| crystal | space group | theory | calculated band gap [eV] |
|---|---|---|---|
| monoclinic ordered HfGe0.5Si0.5O4 | Pm | TASK | 3.95 |